Simulation summary

TASK run on V_O + F near the Al2O3/GaN(0001) interface, GaN(0001)/a-Al2O3, Ga face, interface 1, distance 1.1 Å into a-Al2O3 (remark: one site in one model; a metastable level in HSE06; includes a wider rearrangement of the stack; the same calculation in HSE06 missed its lab check) finished: transition level above valence band of GaN (+1/0) = 3.08 eV
r2SCAN+rVV10 run on hydroxylated β-Ga2O3(010) with 5.8 terminal and 5.8 bridging OH/nm², reaction O-H* + Ta(NMe2)5 → O-Ta(NMe2)4* + HNMe2 (first ligand exchange), A = 1.37 nm² per surface cell (remark: this method missed its lab check on barriers; other bonds change too; the path ends above the lowest product, and the step's own rise may be far lower) finished: overall barrier (largest rise from any state to a later one, desorption included) = 0.53 eV
r2SCAN+rVV10 run on clean monoclinic ZrO2(-111) surface, surface Zr atom (bonded to 6 O, and to N of the adsorbate; 0.9 Å below the adsorbate-free surface's top heavy atom; one of 2 alike) beside intact adsorbed SiH(NMe2)3, θ = 0.75 nm⁻² finished: shortest bond length Zr-O = 2.09 Å, longest bond length Zr-O = 2.32 Å, bond length Zr-N (to the adsorbate) = 2.27 Å
HISS run on tetragonal SrTiO3 (space group I4/mcm), Ag on Ti's site, net spin 2 μB at charge -1 and 1 μB at charge -2 (remark: depends on the cell's size; may include a distortion of the host itself; such values missed their lab check) finished: emission width at 0 K (electron capture at charge -1) = 0.49 eV, emission width at 0 K (hole capture at charge -2) = 0.49 eV
ωB97M-V/SMD//B3LYP-D4 with no outer waters run on [Zr(C5H7O2)2(OH)2] in water, distorted octahedral, singlet, ligand bound by 4 carbonyl O; ligand, in any protonation state: acetylacetonate finished: lowest Wiberg bond order from Zr to the ligand's carbonyl O = 0.41, highest Wiberg bond order from Zr to the ligand's carbonyl O = 0.50, Wiberg bond order from Zr to hydroxide = 0.89
r2SCAN run on a-InZnO (In:Zn = 1:2), In atom (bonded to 6 O; 2.87 Å from the defect) at interstitial H (charge +1; as a hydroxyl; nearest metals Zn at 2.3 Å, In at 2.5 Å, In at 2.6 Å, In at 2.8 Å and In at 2.9 Å) (remark: not checked against measurements; a learned potential made the glass; without the cell's charged background, about 0.2 eV higher per unit of positive charge; with the core hole its sign may differ) finished: initial-state In 1s binding-energy shift (relative to its element's mean in the defect-free film) = -0.24 eV, initial-state In 1s binding-energy shift (relative to the same atom without the defect) = 0.08 eV
ωB97M-V//ωB97X-D3(BJ) run on product-side complex in the gas-phase protolytic ligand exchange ZrHF3 + H2 → ZrH2F2 + HF, calculated as a singlet (remark: not checked against measurements) finished: enthalpy at 298 K relative to the separated reactants = 183.1 kJ/mol
HISS run on rutile titanium dioxide, Co_Ti center, total magnetic moment 4 μB for q = -1 and 3 μB for q = -2 (remark: the spin is unsure; depends on the cell's size; this method missed its lab check) finished: transition level above valence band (-1/-2) = 1.59 eV, transition level below conduction band (-1/-2) = 2.57 eV
TASK run on Si_Ga near the Si3N4/GaN polar-face interfaces, 1.5 Å into the GaN from interface 2 (N-face (000-1) GaN against Si3N4), site bonded to 4 N (remark: one site in one model; one charge is only metastable; the same calculation in HSE06 missed its lab check) finished: transition level above valence band of GaN (+1/-1) = 4.32 eV
optB88-vdW//rev-vdW-DF2 run on surface reaction Mo(CO)4* → Mo(CO)3* + CO* on tetragonal MoSi2(110) (Mo/Si termination) (remark: this method puts whole depositions too far uphill; a ligand is bound by another atom than usual) finished: reaction energy (each species adsorbed separately) = -0.07 eV
r2SCAN run on a-InZnO (In:Zn = 2:1), O atom (bonded to 3 In and 1 Zn; 2.84 Å from the defect) at interstitial H (charge +1; as a hydroxyl; nearest metals In at 2.6 Å, In at 2.7 Å, In at 2.8 Å, In at 2.9 Å and In at 3.0 Å) (remark: not checked against measurements; a learned potential made the glass; without the cell's charged background, about 0.2 eV higher per unit of positive charge; with the core hole its sign may differ) finished: initial-state O 1s binding-energy shift (relative to its element's mean in the defect-free film) = 0.08 eV, initial-state O 1s binding-energy shift (relative to the same atom without the defect) = 0.04 eV
PBEsol on HSE06 geometries run on cubic yttrium oxide (space group Ia-3), Fe_Y center, charge 0, spin 5/2, on the Y site with 6 O at a mean 2.28 Å, about S6 symmetry, nucleus: Fe with 6 O at 2.12 to 2.13 Å, part of the defect and with the most spin (remark: transition-metal guests' couplings missed their lab check; the orbital term is left out, and may be large) finished: isotropic ⁵⁷Fe hyperfine coupling a = -16.3 MHz, axial ⁵⁷Fe hyperfine coupling b (A∥ = a + 2b) = -0.09 MHz
r2SCAN+rVV10//rev-vdW-DF2 run on IrF6 adsorbed on Si-terminated IrSi(011) (axes b < a < c) precovered with 7.6 Cl per nm², 1.57 nm² cell (remark: the same calculation in rev-vdW-DF2 missed its lab check on clean surfaces) finished: adsorption energy (negative if bound) = -2.74 eV
DD-PBE0 on HSE06 geometries run on wurtzite AlN (space group P63mc), Au on Al's site, charge -1, spin 1/2, about C3v symmetry, nucleus: Au with 4 N at 2.15 to 2.20 Å, part of the defect and with the most spin (remark: transition-metal guests' couplings missed their lab check; the orbital term is left out, and may be large) finished: isotropic ¹⁹⁷Au hyperfine coupling a = -108 MHz, axial ¹⁹⁷Au hyperfine coupling b (A∥ = a + 2b) = 25.7 MHz
r2SCAN+rVV10 run on Sc,W:Hf0.5Zr0.5O2, orthorhombic Pbcn, 12.5% Sc + 6.25% W on cation sites, 0 GPa, Hf13Zr13Sc4W2O64 quasirandom supercell, single configuration finished: mean Bader charge of Sc = 2.14 e, mean Bader charge of Hf = 2.73 e, mean Bader charge of Zr = 2.70 e, mean Bader charge of W = 3.15 e, mean Bader charge of O = -1.33 e
r2SCAN run on zirconium trialuminide (ZrAl3) (space group I4/mmm), D0₂₃ type, tensile loading in the [100] direction under uniaxial stress (remark: not checked against measurements; in r2SCAN an instability sets in before the peak) finished: engineering tensile strain at the peak stress = 20 %
PBEsol run on Si0.5Ge0.5(100) with OH bonded to each dimer's Si and H bonded to its Ge, alternating from side to side along the dimer row, band of the Si-O stretch of OH bonded to Si (mixed with the bend of OH bonded to Si; motion of the slab's own bonds; the lower in wavenumber of 2 such; 3 modes per cell) at the reacting site before the step O-H* + MoO2Cl2 → O-MoO2Cl* + HCl, in-plane cell area of 1.2 nm² (remark: one random arrangement of the alloy) finished: harmonic wavenumber (intensity-weighted mean) = 782 cm-1
HSE06 ΔSCF on r2SCAN+rVV10 geometries run on H-terminated Si(100)-(2×1) (one H per dimer atom), Cu atom (in C5HCuF6O2; bonded to 2 O, and to 3 Si of the surface) of the adsorbed product of the step Si-H* + Cu(hfac)2 → Si-Cu(hfac)* + Hhfac, θ = 0.85 nm⁻² (remark: not checked against measurements; the product may have lower forms; less sure for a transition metal in a compound) finished: core-level Cu 2p3/2 binding-energy shift (relative to Cu bonded to 2 O and 2 C in gaseous Cu(hfac)(vtms)) = -2.16 eV
rev-vdW-DF2//r2SCAN+rVV10 run on HfF4(-111) facet, reaction Hf* + 4 F* + HNMe2(g) → Hf vacancy + HfF3(NMe2)(g) + HF(g) at a top Hf atom (originally bonded to 6 F), surface area of 1.78 nm² per cell (remark: r2SCAN+rVV10 missed its lab check on which materials etch) finished: overall reaction energy per atom removed = 3.40 eV
ωB97M-V/SMD//B3LYP-D4 with no outer waters run on [Ce(C5H7O2)(H2O)6]3+ in water, square antiprismatic, singlet, ligand bound by 2 carbonyl O; ligand, in any protonation state: acetylacetonate finished: Wiberg bond order from Ce to the ligand's carbonyl O = 0.81, lowest Wiberg bond order from Ce to water = 0.38, highest Wiberg bond order from Ce to water = 0.41
LAK on r2SCAN geometries run on amorphous oxide with a metal composition of In:Ga:Zn = 1:3:2, Ga atom (bonded to 4 O; 3.88 Å from the defect) at interstitial H (charge +1; as a hydroxyl; nearest metals Ga at 2.3 Å, Ga at 2.4 Å, Zn at 2.5 Å, Zn at 2.9 Å and Ga at 3.1 Å) (remark: such values missed their lab check; a learned potential made the glass; includes a lasting rearrangement of the glass) finished: quadrupole coupling C_Q of ⁷¹Ga = 13.2 MHz
r2SCAN run on wurtzite zinc oxide, (Al_Zn + Cu_Zn) complex, charge 0, C1 symmetry, atom: the defect's Al, with 4 O as neighbours (remark: the structure may be metastable in r2SCAN) finished: on-site force constant (stiffest axis, with all other atoms held) = 28.7 eV/Å², on-site force constant (middle axis, with all other atoms held) = 24.0 eV/Å², on-site force constant (softest axis, with all other atoms held) = 22.9 eV/Å²
RPBE//r2SCAN+rVV10 run on H/InN(0001), with the reaction site excluded from the H coverage, reaction NH2* + H* → NH3(g) (recombinative desorption) at two neighbouring top atoms (In-NH2 and In-H), θ(H) = 3/4, in-plane cell area 1.30 nm² (remark: not checked against measurements; the surface rearranged as it relaxed) finished: reaction energy (to the separated products) = 0.53 eV
r2SCAN+rVV10 run on RuAl(110) at a terrace F density of 4.0 per nm², etch step *RuF2 + *F → RuF3(g) (the Ru is an adatom, and takes F from the terrace), surface area of 1.00 nm² per cell (remark: r2SCAN+rVV10's magnetism here may be an artefact) finished: zero-point correction to the activation barrier = -0.02 eV